crystal  symmetry  case  theory  Bader charge of the O atom (defect charge +1) [e]  Bader charge of the O atom (defect charge -1) [e]
ordered AlSb$_{0.75}$As$_{0.25}$  P$\bar{4}$3m  O$_\text{As}$, alloy with an ordered atomic arrangement  r2SCAN+rVV10  -1.79  -1.83